[DFT (r2SCAN)] Hf7O16Ti (P1): ν of the strongest IR band = 260 cm⁻¹, band strength A of the most intense IR absorption = 2398 km/mol, sum of IR intensities = 26737 km/mol, maximum polar-mode LO frequency ω_LO = 801 cm⁻¹
[r2SCAN+rVV10 and r2SCAN] CdSb2 (Pna21): ν of the strongest IR band = 116 cm⁻¹, band strength A of the most intense IR absorption = 23.6 km/mol, sum of IR intensities = 125 km/mol, maximum polar-mode LO frequency ω_LO = 186 cm⁻¹
[r2SCAN+rVV10 and r2SCAN] BK3P2 (C2/c): ν of the strongest IR band = 1134 cm⁻¹, band strength A of the most intense IR absorption = 1875 km/mol, sum of IR intensities = 2573 km/mol, maximum polar-mode LO frequency ω_LO = 1179 cm⁻¹
[DFT (r2SCAN)] AgF11Sb2 (I4/mcm): ν of the strongest IR band = 655 cm⁻¹, band strength A of the most intense IR absorption = 610 km/mol, sum of IR intensities = 2617 km/mol, maximum polar-mode LO frequency ω_LO = 709 cm⁻¹
[DFT (r2SCAN)] yttrium orthosilicate (P21/c): ν of the strongest IR band = 1003 cm⁻¹, band strength A of the most intense IR absorption = 645 km/mol, sum of IR intensities = 6425 km/mol, maximum polar-mode LO frequency ω_LO = 1067 cm⁻¹
[r2SCAN and HSE06] monoclinic Gd2O3 (C2/m): ν of the strongest IR band = 267 cm⁻¹, band strength A of the most intense IR absorption = 880 km/mol, sum of IR intensities = 4284 km/mol, maximum polar-mode LO frequency ω_LO = 616 cm⁻¹
[DFT (r2SCAN)] BaSrCu2Se2F2 (P4mm): ν of the strongest IR band = 284 cm⁻¹, band strength A of the most intense IR absorption = 610 km/mol, sum of IR intensities = 1827 km/mol, maximum polar-mode LO frequency ω_LO = 368 cm⁻¹
[DFT (r2SCAN)] indium niobate (P2/c): ν of the strongest IR band = 607 cm⁻¹, band strength A of the most intense IR absorption = 1719 km/mol, sum of IR intensities = 7446 km/mol, maximum polar-mode LO frequency ω_LO = 823 cm⁻¹